Calculated properties

According to r2SCAN+rVV10, the (010) surface of AgGaSSe (Cc) (4.1 Å film) (remark: doubtful: it includes the strain energy of another functional's geometry) has a γ_surf of 0.44 J/m².